DFT results

bcc molybdenum by PBEsol => DOS near EF (about ±0.2 eV) 0.622 states/eV per atom, mean magnitude of the group velocity on the Fermi surface 7.975 10⁵ m/s
(10-10)-oriented IrMo surface (R-3m, #166), d_slab = 5.5 Å by r2SCAN+rVV10 => DOS near EF (about ±0.2 eV) 1.033 states/eV per atom
(100)-oriented Ag2Pd surface (C2/m, #12), d_slab = 8.5 Å by PBE (remark: doubtful) => DOS near EF (about ±0.2 eV) 0.280 states/eV per atom
CoFe4 (C2/c, #15) by r2SCAN => DOS near EF (about ±0.2 eV) 1.261 states/eV per atom
CoFe (Imma), (001) surface, 7.9 Å film by PBE => DOS near EF (about ±0.2 eV) 0.740 states/eV per atom, degree of spin polarisation around EF -63.32 %, largest atomic spin magnetic moment 2.838 μB
(11-20)-oriented C3Hf4N surface (R-3m, #166), d_slab = 6.5 Å by PBEsol => DOS near EF (about ±0.2 eV) 0.325 states/eV per atom
NbW2 (Fmmm) by PBE+SOC => DOS near EF (about ±0.2 eV) 0.450 states/eV per atom, mean magnitude of the group velocity on the Fermi surface 7.486 10⁵ m/s
IrPt, thin film exposing the (010) face, roughly 8 Å in thickness, outermost Ir sites occupied by Co by LDA (VWN) => DOS near EF (about ±0.2 eV) 1.556 states/eV per atom, degree of spin polarisation around EF -17.27 %, largest atomic spin magnetic moment 1.822 μB
Pt2GeSi (Pmma) by r2SCAN => DOS near EF (about ±0.2 eV) 0.149 states/eV per atom
GeMoSi (I4mm, #107) by PBE => DOS near EF (about ±0.2 eV) 0.121 states/eV per atom
(110)-oriented Mg2Zn surface (C2/c, #15), d_slab = 8.6 Å by PBE => DOS near EF (about ±0.2 eV) 0.477 states/eV per atom
S6Sn2V (C2/m, #12), free-standing 2D crystal, thickness of 2 layers by LDA => DOS near EF (about ±0.2 eV) 0.300 states/eV per atom, degree of spin polarisation around EF 65.58 %, largest atomic spin magnetic moment 1.123 μB